{"compound": "URePN", "space_group": "P4/nmm, #129", "method": "r²SCAN", "formation enthalpy [eV/atom]": -1.0}
{"compound": "LaO2", "space_group": "C2/m, #12", "method": "r²SCAN", "magnetic moment [μB per atom]": 0.0}
{"compound": "NaCrP2S6", "space_group": "C2/c", "method": "r2SCAN+rVV10", "formation enthalpy [eV/atom]": -0.7}
{"compound": "Lu2SnTe4", "space_group": "Pnma, #62", "method": "r2SCAN+rVV10", "cell volume per atom [Å³/atom]": 32}
{"compound": "Tl2TcCl6", "space_group": "Fm-3m", "method": "r2SCAN+rVV10", "cell volume per atom [Å³/atom]": 26}
{"compound": "MgMnCl4", "space_group": "P2/c, #13", "method": "r2SCAN+U", "mass density [g/cm3]": 2.58, "energy relative to the most stable decomposition products [meV/atom]": 1}
{"compound": "PtScN", "space_group": "P4/nmm, #129", "method": "r²SCAN", "calculated band-gap energy [eV]": 0.0}
{"compound": "KCoO2", "space_group": "I-42d, #122", "method": "r²SCAN", "maximum local moment m_max [μ_B]": 2.54, "saturation magnetisation μ_0M_s [T]": 0.00, "energy gain of the FM state over the most stable alternative spin configuration [meV per magnetic atom]": -311}